Ga3AlPSb3 in Cm, monoclinic, -1% (010) biaxial strain by HSE06 => calculated smallest direct gap 0.761 eV
RaPbSeO6 in P312, trigonal, in the RaPbTeO6 lattice by r2SCAN => ε(0) 14.5
LaAu2Pb2 in I4/mmm, tetragonal by HSEsol => calculated Eg 0.00 eV
KAg2SbSe3S in Cm by PBEsol (remark: doubtful: the gap is so narrow that the bands may be inverted) => conduction-band effective mass 0.12 m_e
FrKI2 in R-3m, rhombohedral, -3% (0001) biaxial strain by HSE06 => calculated smallest direct gap 4.551 eV
TiIrSi2 in Pmc21 by optPBE-vdW => density of states within about 0.2 eV of the Fermi energy 0.633 states/eV per atom
As2Se3 in C2/m, monoclinic, ε_[100] = -1.5%, uniaxial by PET-OMat-S+D3(BJ) (machine-learned potential) => lowest q = 0 optical phonon frequency ν_opt (minus sign if imaginary) 55.88 cm^-1
InLaTe2 in R3m, rhombohedral by PBEsol => E_form -0.97 eV/atom